DFT results

the gas-phase reaction YMeCl2 → YCl2 + Me was studied in a collision-limit estimate on ωB97M-V//PBE0-D3(BJ) (remark: not checked against measurements), where its log10 of an upper bound on the high-pressure rate constant in s⁻¹ at 200 °C equals -14.7, its log10 of an upper bound on the high-pressure rate constant in s⁻¹ at 300 °C equals -9.1 and its log10 of an upper bound on the high-pressure rate constant in s⁻¹ at 400 °C equals -5.2. Within a collision-limit estimate on r2SCAN-D4//PBE0-D3(BJ), the gas-phase reaction Y(C5Me5)3 → Y(C5Me5)2 + C5Me5 (remark: not checked against measurements) is found to have a log10 of an upper bound on the high-pressure rate constant in s⁻¹ at 200 °C of 2.3, a log10 of an upper bound on the high-pressure rate constant in s⁻¹ at 300 °C of 6.0 and a log10 of an upper bound on the high-pressure rate constant in s⁻¹ at 400 °C of 8.6. Within a collision-limit estimate on r2SCAN-D4//PBE0-D3(BJ), the gas-phase reaction Nb(OEt)5 → Nb(OEt)4 + OEt (remark: not checked against measurements) is found to have a log10 of an upper bound on the high-pressure rate constant in s⁻¹ at 200 °C of -19.9, a log10 of an upper bound on the high-pressure rate constant in s⁻¹ at 300 °C of -12.7 and a log10 of an upper bound on the high-pressure rate constant in s⁻¹ at 400 °C of -7.7. the gas-phase reaction W(O)Me4 → W(O)Me3 + Me was studied in a collision-limit estimate on CCSD(T)//PBE0-D3(BJ) (remark: not checked against measurements), where its log10 of an upper bound on the high-pressure rate constant in s⁻¹ at 200 °C equals -1.2, its log10 of an upper bound on the high-pressure rate constant in s⁻¹ at 300 °C equals 2.4 and its log10 of an upper bound on the high-pressure rate constant in s⁻¹ at 400 °C equals 4.9. Within a collision-limit estimate on ωB97M-V//PBE0-D3(BJ), the gas-phase reaction Ta(O)Et3 → Ta(O)Et2 + Et (remark: not checked against measurements) is found to have a log10 of an upper bound on the high-pressure rate constant in s⁻¹ at 200 °C of -15.1, a log10 of an upper bound on the high-pressure rate constant in s⁻¹ at 300 °C of -9.1 and a log10 of an upper bound on the high-pressure rate constant in s⁻¹ at 400 °C of -4.9. the gas-phase reaction Ta(tBu)F4 → TaF4 + tBu was studied in a collision-limit estimate on ωB97M(2)//PBE0-D3(BJ) (remark: not checked against measurements), where its log10 of an upper bound on the high-pressure rate constant in s⁻¹ at 200 °C equals -9.0, its log10 of an upper bound on the high-pressure rate constant in s⁻¹ at 300 °C equals -4.0 and its log10 of an upper bound on the high-pressure rate constant in s⁻¹ at 400 °C equals -0.5. Within a collision-limit estimate on r2SCAN-D4//PBE0-D3(BJ), the gas-phase reaction SiMe4 → SiMe3 + Me (remark: not checked against measurements) is found to have a log10 of an upper bound on the high-pressure rate constant in s⁻¹ at 200 °C of -20.2, a log10 of an upper bound on the high-pressure rate constant in s⁻¹ at 300 °C of -13.3 and a log10 of an upper bound on the high-pressure rate constant in s⁻¹ at 400 °C of -8.5. Within a collision-limit estimate on ωB97M-V//PBE0-D3(BJ), the gas-phase reaction AlCl2(iPr-amd) → AlCl2 + iPr-amd (iPr-amd: N,N'-diisopropylacetamidinato) (remark: not checked against measurements) is found to have a log10 of an upper bound on the high-pressure rate constant in s⁻¹ at 200 °C of -38.6, a log10 of an upper bound on the high-pressure rate constant in s⁻¹ at 300 °C of -28.2 and a log10 of an upper bound on the high-pressure rate constant in s⁻¹ at 400 °C of -21.0. Within a collision-limit estimate on r2SCAN-D4//PBE0-D3(BJ), the gas-phase reaction TiI2 → TiI + I (remark: not checked against measurements) is found to have a log10 of an upper bound on the high-pressure rate constant in s⁻¹ at 200 °C of -21.2, a log10 of an upper bound on the high-pressure rate constant in s⁻¹ at 300 °C of -14.7 and a log10 of an upper bound on the high-pressure rate constant in s⁻¹ at 400 °C of -10.1. Within a collision-limit estimate on r2SCAN-D4//PBE0-D3(BJ), the gas-phase reaction WOCl4(PMe3) → WOCl4 + PMe3 (remark: not checked against measurements) is found to have a log10 of an upper bound on the high-pressure rate constant in s⁻¹ at 200 °C of 7.6, a log10 of an upper bound on the high-pressure rate constant in s⁻¹ at 300 °C of 9.5 and a log10 of an upper bound on the high-pressure rate constant in s⁻¹ at 400 °C of 10.8. the gas-phase reaction AlH2(OiPr) → AlH2 + OiPr was studied in a collision-limit estimate on PBE0-D3(BJ) (remark: not checked against measurements), where its log10 of an upper bound on the high-pressure rate constant in s⁻¹ at 200 °C equals -32.4, its log10 of an upper bound on the high-pressure rate constant in s⁻¹ at 300 °C equals -23.5 and its log10 of an upper bound on the high-pressure rate constant in s⁻¹ at 400 °C equals -17.2. Within a collision-limit estimate on ωB97M-V//PBE0-D3(BJ), the gas-phase reaction GaCl3(OMe2) → GaCl3 + Me2O (remark: not checked against measurements) is found to have a log10 of an upper bound on the high-pressure rate constant in s⁻¹ at 200 °C of 6.5, a log10 of an upper bound on the high-pressure rate constant in s⁻¹ at 300 °C of 8.4 and a log10 of an upper bound on the high-pressure rate constant in s⁻¹ at 400 °C of 9.8. Within a collision-limit estimate on PBE0-D3(BJ), the gas-phase reaction [BaCl2]2 → 2 BaCl2 (remark: not checked against measurements) is found to have a log10 of an upper bound on the high-pressure rate constant in s⁻¹ at 200 °C of -5.6, a log10 of an upper bound on the high-pressure rate constant in s⁻¹ at 300 °C of -1.3 and a log10 of an upper bound on the high-pressure rate constant in s⁻¹ at 400 °C of 1.6. Within a collision-limit estimate on PBE0-D3(BJ), the gas-phase reaction YCp2(SH) → YCp2 + SH (remark: not checked against measurements) is found to have a log10 of an upper bound on the high-pressure rate constant in s⁻¹ at 200 °C of -27.8, a log10 of an upper bound on the high-pressure rate constant in s⁻¹ at 300 °C of -19.9 and a log10 of an upper bound on the high-pressure rate constant in s⁻¹ at 400 °C of -14.4. the gas-phase reaction In(dmae) → In + dmae (dmae: 2-dimethylaminoethoxo) was studied in a collision-limit estimate on ωB97M(2)//PBE0-D3(BJ) (remark: not checked against measurements; spin-orbit coupling is treated only roughly), where its log10 of an upper bound on the high-pressure rate constant in s⁻¹ at 200 °C equals -25.0, its log10 of an upper bound on the high-pressure rate constant in s⁻¹ at 300 °C equals -17.7 and its log10 of an upper bound on the high-pressure rate constant in s⁻¹ at 400 °C equals -12.5. the gas-phase reaction Ti(NMe2)3(acac) → Ti(NMe2)3 + acac (acac: acetylacetonato) was studied in a collision-limit estimate on ωB97M(2)//PBE0-D3(BJ) (remark: not checked against measurements), where its log10 of an upper bound on the high-pressure rate constant in s⁻¹ at 200 °C equals -28.3, its log10 of an upper bound on the high-pressure rate constant in s⁻¹ at 300 °C equals -19.7 and its log10 of an upper bound on the high-pressure rate constant in s⁻¹ at 400 °C equals -13.7. the gas-phase reaction SbCl2(NMe2) → SbCl2 + NMe2 was studied in a collision-limit estimate on CCSD(T)//PBE0-D3(BJ) (remark: not checked against measurements), where its log10 of an upper bound on the high-pressure rate constant in s⁻¹ at 200 °C equals -7.3, its log10 of an upper bound on the high-pressure rate constant in s⁻¹ at 300 °C equals -2.7 and its log10 of an upper bound on the high-pressure rate constant in s⁻¹ at 400 °C equals 0.5. the gas-phase reaction InCl2(OEt) → InCl2 + OEt was studied in a collision-limit estimate on PBE0-D3(BJ) (remark: not checked against measurements), where its log10 of an upper bound on the high-pressure rate constant in s⁻¹ at 200 °C equals -9.5, its log10 of an upper bound on the high-pressure rate constant in s⁻¹ at 300 °C equals -4.4 and its log10 of an upper bound on the high-pressure rate constant in s⁻¹ at 400 °C equals -0.8. the gas-phase reaction S(NEt2)2 → S(NEt2) + NEt2 was studied in a collision-limit estimate on r2SCAN-D4//PBE0-D3(BJ) (remark: not checked against measurements), where its log10 of an upper bound on the high-pressure rate constant in s⁻¹ at 200 °C equals 2.2, its log10 of an upper bound on the high-pressure rate constant in s⁻¹ at 300 °C equals 5.4 and its log10 of an upper bound on the high-pressure rate constant in s⁻¹ at 400 °C equals 7.6. the gas-phase reaction GaMe2(CH2SiMe3) → GaMe2 + CH2SiMe3 was studied in a collision-limit estimate on r2SCAN-D4//PBE0-D3(BJ) (remark: not checked against measurements), where its log10 of an upper bound on the high-pressure rate constant in s⁻¹ at 200 °C equals -13.5, its log10 of an upper bound on the high-pressure rate constant in s⁻¹ at 300 °C equals -7.8 and its log10 of an upper bound on the high-pressure rate constant in s⁻¹ at 400 °C equals -3.7. Within a collision-limit estimate on ωB97M(2)//PBE0-D3(BJ), the gas-phase reaction Hf(nPr)4 → Hf(nPr)3 + nPr (remark: not checked against measurements) is found to have a log10 of an upper bound on the high-pressure rate constant in s⁻¹ at 200 °C of -15.6, a log10 of an upper bound on the high-pressure rate constant in s⁻¹ at 300 °C of -9.2 and a log10 of an upper bound on the high-pressure rate constant in s⁻¹ at 400 °C of -4.8. Within a collision-limit estimate on CCSD(T)//PBE0-D3(BJ), the gas-phase reaction GeCl3(hmds) → GeCl3 + hmds (hmds: bis(trimethylsilyl)amido) (remark: not checked against measurements) is found to have a log10 of an upper bound on the high-pressure rate constant in s⁻¹ at 200 °C of -20.9, a log10 of an upper bound on the high-pressure rate constant in s⁻¹ at 300 °C of -13.6 and a log10 of an upper bound on the high-pressure rate constant in s⁻¹ at 400 °C of -8.4. Within a collision-limit estimate on PBE0-D3(BJ), the gas-phase reaction Zr(CF3)Cl3 → ZrCl3 + CF3 (remark: not checked against measurements) is found to have a log10 of an upper bound on the high-pressure rate constant in s⁻¹ at 200 °C of -9.4, a log10 of an upper bound on the high-pressure rate constant in s⁻¹ at 300 °C of -4.5 and a log10 of an upper bound on the high-pressure rate constant in s⁻¹ at 400 °C of -1.0. the gas-phase reaction WEtCl5 → WCl5 + Et was studied in a collision-limit estimate on ωB97M(2)//PBE0-D3(BJ) (remark: not checked against measurements; spin-orbit coupling is treated only roughly), where its log10 of an upper bound on the high-pressure rate constant in s⁻¹ at 200 °C equals 8.4, its log10 of an upper bound on the high-pressure rate constant in s⁻¹ at 300 °C equals 10.3 and its log10 of an upper bound on the high-pressure rate constant in s⁻¹ at 400 °C equals 11.5. Within a collision-limit estimate on CCSD(T)//PBE0-D3(BJ), the gas-phase reaction [GaCl2(OiPr)]2 → 2 GaCl2(OiPr) (remark: not checked against measurements) is found to have a log10 of an upper bound on the high-pressure rate constant in s⁻¹ at 200 °C of -5.6, a log10 of an upper bound on the high-pressure rate constant in s⁻¹ at 300 °C of -0.9 and a log10 of an upper bound on the high-pressure rate constant in s⁻¹ at 400 °C of 2.4. Within a collision-limit estimate on r2SCAN-D4//PBE0-D3(BJ), the gas-phase reaction TeH(OH) → TeH + OH (remark: not checked against measurements; spin-orbit coupling is treated only roughly) is found to have a log10 of an upper bound on the high-pressure rate constant in s⁻¹ at 200 °C of -10.1, a log10 of an upper bound on the high-pressure rate constant in s⁻¹ at 300 °C of -5.5 and a log10 of an upper bound on the high-pressure rate constant in s⁻¹ at 400 °C of -2.3. Within a collision-limit estimate on ωB97M(2)//PBE0-D3(BJ), the gas-phase reaction Ti(NH2)(OMe)3 → Ti(NH2)(OMe)2 + OMe (remark: not checked against measurements) is found to have a log10 of an upper bound on the high-pressure rate constant in s⁻¹ at 200 °C of -24.7, a log10 of an upper bound on the high-pressure rate constant in s⁻¹ at 300 °C of -17.1 and a log10 of an upper bound on the high-pressure rate constant in s⁻¹ at 400 °C of -11.7. Within a collision-limit estimate on PBE0-D3(BJ), the gas-phase reaction Mg(acac)2(NH3) → Mg(acac)2 + NH3 (acac: acetylacetonato) (remark: not checked against measurements) is found to have a log10 of an upper bound on the high-pressure rate constant in s⁻¹ at 200 °C of 10.4, a log10 of an upper bound on the high-pressure rate constant in s⁻¹ at 300 °C of 11.4 and a log10 of an upper bound on the high-pressure rate constant in s⁻¹ at 400 °C of 12.1. the gas-phase reaction BiCl2(NH2) → BiCl2 + NH2 was studied in a collision-limit estimate on ωB97M-V//PBE0-D3(BJ) (remark: not checked against measurements), where its log10 of an upper bound on the high-pressure rate constant in s⁻¹ at 200 °C equals -7.8, its log10 of an upper bound on the high-pressure rate constant in s⁻¹ at 300 °C equals -3.4 and its log10 of an upper bound on the high-pressure rate constant in s⁻¹ at 400 °C equals -0.2. Within a collision-limit estimate on ωB97M-V//PBE0-D3(BJ), the gas-phase reaction [GaMe2F]2 → 2 GaMe2F (remark: not checked against measurements) is found to have a log10 of an upper bound on the high-pressure rate constant in s⁻¹ at 200 °C of 1.8, a log10 of an upper bound on the high-pressure rate constant in s⁻¹ at 300 °C of 4.9 and a log10 of an upper bound on the high-pressure rate constant in s⁻¹ at 400 °C of 7.1. Within a collision-limit estimate on ωB97M(2)//PBE0-D3(BJ), the gas-phase reaction PbEt3 → PbEt2 + Et (remark: not checked against measurements) is found to have a log10 of an upper bound on the high-pressure rate constant in s⁻¹ at 200 °C of 9.1, a log10 of an upper bound on the high-pressure rate constant in s⁻¹ at 300 °C of 10.9 and a log10 of an upper bound on the high-pressure rate constant in s⁻¹ at 400 °C of 12.1. the gas-phase reaction MoCl5(NiPr2) → MoCl5 + NiPr2 was studied in a collision-limit estimate on ωB97M-V//PBE0-D3(BJ) (remark: not checked against measurements; unsure, as CCSD(T) disagrees; spin-contaminated), where its log10 of an upper bound on the high-pressure rate constant in s⁻¹ at 200 °C equals 11.3 and its log10 of an upper bound on the high-pressure rate constant in s⁻¹ at 300 °C equals 12.8.